First-principles data

WTaS<sub>4</sub> [#8] | rVV10 | average DOS within approximately ±0.2 eV of the Fermi level 0.410 states/eV per atom
NaCl-type InP(001), 8.2 Å thick film | GGA-PBEsol | average DOS within approximately ±0.2 eV of the Fermi level 0.567 states/eV per atom
AlCu<sub>2</sub>Ni [#216] | GGA-PBEsol | average DOS within approximately ±0.2 eV of the Fermi level 0.398 states/eV per atom | average Fermi velocity 8.105 10⁵ m/s | polycrystalline shear modulus in the Voigt-Reuss-Hill approximation 40.95 GPa | polycrystalline Young's modulus (Hill) 113.7 GPa | elastic stiffness coefficient c<sub>11</sub> 172.3 GPa | elastic stiffness coefficient c<sub>12</sub> 167.5 GPa
AgAl5 [P2/m] | r²SCAN | average DOS within approximately ±0.2 eV of the Fermi level 0.340 states/eV per atom
tetragonal Ni<sub>2</sub>BaAs<sub>2</sub> | PW91 | average DOS within approximately ±0.2 eV of the Fermi level 0.761 states/eV per atom
NbWS4 [Pm], sheet, 1 layer | optB88-vdW | average DOS within approximately ±0.2 eV of the Fermi level 0.502 states/eV per atom
ReMoS<sub>4</sub> [#51], two-dimensional (2D) nanosheet, thickness 1 layer | GGA-PBE | average DOS within approximately ±0.2 eV of the Fermi level 0.510 states/eV per atom
CuAuZr<sub>2</sub>Hf<sub>2</sub> [#12] | GGA-PBE | average DOS within approximately ±0.2 eV of the Fermi level 0.553 states/eV per atom
FeCdBr<sub>4</sub> [#12], two-dimensional (2D) nanosheet, 2-layer slab | rVV10 | average DOS within approximately ±0.2 eV of the Fermi level 0.575 states/eV per atom | electron spin polarization in an energy window around E<sub>F</sub> -100 % | maximum site-projected spin moment 3.474 μB
ordered PdGe<sub>0.5</sub>Si<sub>0.5</sub>(100) [#31], 7.0 Å thick film | GGA-PBEsol | average DOS within approximately ±0.2 eV of the Fermi level 0.357 states/eV per atom
ZrTi2N3 [I4/mmm], (110) surface, 6.5 Å film | GGA-PBEsol | average DOS within approximately ±0.2 eV of the Fermi level 0.390 states/eV per atom
Mo<sub>2</sub>W(001) [#69], 20.0 Å thick film | PW91 | average DOS within approximately ±0.2 eV of the Fermi level 0.740 states/eV per atom
WO2, (110) film, about 10 Å thick, with S for the outermost O | GGA-PBEsol | average DOS within approximately ±0.2 eV of the Fermi level 0.426 states/eV per atom
Pb, (0001) film, about 15 Å thick, with Cd for the outermost Pb | GGA-PBEsol | average DOS within approximately ±0.2 eV of the Fermi level 0.653 states/eV per atom
NbZrHfN<sub>3</sub>(010) [#44], 4.5 Å thick film | GGA-PBE (remark: doubtful) | average DOS within approximately ±0.2 eV of the Fermi level 0.459 states/eV per atom
CrB-type SrSi | GGA-PBE | average DOS within approximately ±0.2 eV of the Fermi level 0.379 states/eV per atom | average Fermi velocity 3.842 10⁵ m/s
alpha-CrSr<sub>2</sub>O<sub>4</sub>(001) [#139], 6.4 Å thick film | GGA-PBE | average DOS within approximately ±0.2 eV of the Fermi level 0.464 states/eV per atom | electron spin polarization in an energy window around E<sub>F</sub> 99.40 % | maximum site-projected spin moment 1.826 μB
β1-ZnNi(110) [#123], 7.5 Å thick film | LDA | average DOS within approximately ±0.2 eV of the Fermi level 0.524 states/eV per atom
BiAlW(100) [#107], 5.3 Å thick film | WC | average DOS within approximately ±0.2 eV of the Fermi level 0.687 states/eV per atom
MnS<sub>2</sub>(001) [#227], 4.7 Å thick film | GGA-PBEsol | average DOS within approximately ±0.2 eV of the Fermi level 0.538 states/eV per atom | electron spin polarization in an energy window around E<sub>F</sub> -6.66 % | maximum site-projected spin moment 1.545 μB
RuCoSi2 [P21], (001) surface, 4.6 Å film | GGA-PBEsol | average DOS within approximately ±0.2 eV of the Fermi level 0.727 states/eV per atom
Cu<sub>2</sub>AgNi(10-10) [#164], 9.2 Å thick film | LDA | average DOS within approximately ±0.2 eV of the Fermi level 0.646 states/eV per atom
ordered TiSi<sub>0.5</sub>Ge<sub>0.5</sub>, film with its surfaces parallel to the (100) planes, with a thickness of about 7 Å, orientation given in the ordered crystal's own axes | GGA-PBEsol | average DOS within approximately ±0.2 eV of the Fermi level 0.712 states/eV per atom
ZrN, film with its surfaces parallel to the (10-10) planes, roughly 8 Å in thickness, outermost N sites occupied by P | GGA-PBEsol | average DOS within approximately ±0.2 eV of the Fermi level 0.458 states/eV per atom
AlTi [#164] | LDA | average DOS within approximately ±0.2 eV of the Fermi level 0.778 states/eV per atom | average Fermi velocity 3.626 10⁵ m/s
ordered TaAs<sub>0.5</sub>P<sub>0.5</sub>(100) [#44], 10.1 Å thick film | GGA-PBEsol | average DOS within approximately ±0.2 eV of the Fermi level 0.454 states/eV per atom
FeAl [Pm-3m], (110) surface, 10.1 Å film | MS2 | average DOS within approximately ±0.2 eV of the Fermi level 0.445 states/eV per atom | electron spin polarization in an energy window around E<sub>F</sub> -23.08 % | maximum site-projected spin moment 2.283 μB
CuO [P42/mmc], (101) surface, 7.6 Å film | GGA-PBE | average DOS within approximately ±0.2 eV of the Fermi level 0.696 states/eV per atom
BiNa, film with its surfaces parallel to the (110) planes, ~12 Å slab cut parallel to {100} of the cubic parent structure, with Li occupying the outermost Na sites | r²SCAN (remark: doubtful) | average DOS within approximately ±0.2 eV of the Fermi level 0.597 states/eV per atom
L12 Ni<sub>3</sub>Fe(111) [#221], 6.0 Å thick film | GGA-PBEsol | average DOS within approximately ±0.2 eV of the Fermi level 0.967 states/eV per atom | maximum site-projected spin moment 2.933 μB
Nb<sub>2</sub>C(100) [#62], 16.3 Å thick film | GGA-PBEsol | average DOS within approximately ±0.2 eV of the Fermi level 0.548 states/eV per atom
TaGeSi(0001) [#153], 8.9 Å thick film | GGA-PBEsol | average DOS within approximately ±0.2 eV of the Fermi level 0.705 states/eV per atom